Simulation summary

crystal  symmetry  theory  result
BaAu2(SO4)4  C2/m  r²SCAN  rms displacement along one axis at 298 K (Ba) 0.122 Å; rms displacement along one axis at 298 K (Au) 0.118 Å; rms displacement along one axis at 298 K (S) 0.126 Å; rms displacement along one axis at 298 K (O) 0.150 Å
V2Pd2Pt  Cmmm  r²SCAN  field gradient Vzz (Pt) -0.32 ×10²¹ V/m²; field gradient's asymmetry (Pt) 0.27